Q: What does GGA-PBEsol give for Ruddlesden-Popper Sr$_{2}$TiO$_{4}$ in which potassium occupies 1 of the Sr sites and tantalum occupies 1 of the Ti sites in each 4-formula-unit cell (lowest arrangement found, stress-free, space group Pmm2, the ideal Ruddlesden-Popper cell's axes a ≤ b, single domain at 0 K and fixed strain) (remark: the same calculation in r2SCAN+rVV10 missed its lab check; the cell is polar, so this may be a frozen ferroelectric's response)?
A: The orientationally averaged static dielectric constant is 96.5, the static dielectric constant ε$_{0}$ in the a direction is 136, the b-axis static dielectric constant is 136 and the static ε$_{r}$ along c is 17.5.

Task: estimate the GGA-PBEsol result for the tetragonal polymorph of Hf$_{0.25}$Zr$_{0.75}$O$_{2}$ (P42/nmc) with cerium replacing 3.12% of the host cations (σ = 0, single SQS configuration, Zr$_{24}$Hf$_{7}$CeO$_{64}$) (remark: the same calculation in r2SCAN+rVV10 missed its lab check).
Answer: tr(ε^S)/3 (static, relative) 55.5, smallest principal component of the clamped static dielectric tensor 20.0, intermediate principal static dielectric constant (strain-clamped) 71.5 and largest principal low-frequency dielectric constant, clamped (fixed strain) 75.0

Q: What does r2SCAN+rVV10 with PBEsol's Born charges and ε∞ give for perovskite SrTiO3 with 1 La for Sr and 1 Al for Ti in 4 formula units (lowest arrangement found, (001) film at +1% biaxial strain, space group P1, pseudocubic axes a ≤ b, single domain at 0 K and fixed strain) (remark: this method missed its lab check; for one orientation of the dopants; the cell is polar, so this may be a frozen ferroelectric's response; omits the quantum motion that keeps real SrTiO3 non-polar)?
A: The orientationally averaged static dielectric constant is 161, the zero-frequency dielectric constant for E ⊥ film plane is 57.0, the static dielectric constant ε$_{0}$ in the a direction is 200, the b-axis static dielectric constant is 225 and the static ε$_{r}$ along c is 57.0.

Q: What does r2SCAN+rVV10 with PBEsol's Born charges and ε∞ give for CaTiO$_{3}$ (perovskite, 8 f.u.) with 1 Mg-for-Ti and 2 Ta-for-Ti substitutions (lowest-energy config. found, stress = 0, SG P1, pseudocubic a ≤ b ≤ c, single domain, 0 K, const. strain) (remark: this method missed its lab check; the cell is polar, so this may be a frozen ferroelectric's response; r2SCAN+rVV10 overestimates undoped CaTiO3's permittivity)?
A: The orientationally averaged static dielectric constant is 116, the static dielectric constant ε$_{0}$ in the a direction is 129, the b-axis static dielectric constant is 165 and the static ε$_{r}$ along c is 54.3.

Task: estimate the GGA-PBEsol result for polar Pca2₁ Hf$_{0.5}$Zr$_{0.5}$O$_{2}$ containing Sc on 6.25% of cation sites together with compensating O-site vacancies on 1.56% of O sites ((001) thin film under +3% biaxial strain, one quasirandom Hf$_{15}$Zr$_{15}$Sc$_{2}$O$_{63}$ supercell) (remark: not checked against measurements).
Answer: tr(ε^S)/3 (static, relative) 28.1, out-of-plane static relative permittivity of the film, strain-clamped 28.5, mean high-frequency relative permittivity 5.26, static dielectric constant along the long a axis at fixed strain 22.9, ε$_{22}$^S (static) 33.0 and static dielectric constant along the polar c axis at fixed strain 28.5

Task: estimate the r2SCAN+rVV10 with PBEsol's Born charges and ε∞ result for rutile TiO$_{2}$ with 2 Bi_Ti and 1 V_O per 12-f.u. cell (lowest arrangement found, stress-free, space group Pm, the ideal rutile cell's axes a ≤ b, single domain at 0 K and fixed strain) (remark: this method missed its lab check; the rutile cell is partly reconstructed; the rutile cell can't hold a distortion that may lower it; a very soft mode makes the permittivity uncertain along one axis; functionals disagree on whether it's polar; the cell is polar, so this may be a frozen ferroelectric's response; its symmetry isn't settled; undoped rutile TiO2 comes out much too soft).
Answer: orientationally averaged static dielectric constant 56.1, static dielectric constant ε$_{0}$ in the a direction 61.4, b-axis static dielectric constant 61.4 and static ε$_{r}$ along c 45.6

Task: estimate the r2SCAN+rVV10 result for the tetragonal polymorph of ZrO$_{2}$ (P42/nmc) with titanium replacing 12.5% of the host cations (Zr$_{28}$Ti$_{4}$O$_{64}$ SQS supercell, one configuration, matched to the polar phase's (001) plane at -2% biaxial strain, own lowest-energy orientation) (remark: this method missed its lab check).
Answer: tr(ε^S)/3 (static, relative) 45.6, out-of-plane static permittivity at fixed strain, fourfold axis in plane 66.2, smallest principal component of the clamped static dielectric tensor 19.2, intermediate principal static dielectric constant (strain-clamped) 49.8 and largest principal low-frequency dielectric constant, clamped (fixed strain) 67.7

Task: estimate the GGA-PBEsol result for polar orthorhombic (Pca21) ZrO2 with Al on 6.25% of the cation sites and compensating vacancies on 1.56% of the O sites ((111) film at -1% biaxial strain, one quasi-random Zr30Al2O63 cell) (remark: not checked against measurements).
Answer: tr(ε^S)/3 (static, relative) 37.3, out-of-plane static relative permittivity of the film, strain-clamped 36.9, mean high-frequency relative permittivity 5.38, static dielectric constant along the long a axis at fixed strain 21.9, ε$_{22}$^S (static) 29.8 and static dielectric constant along the polar c axis at fixed strain 60.2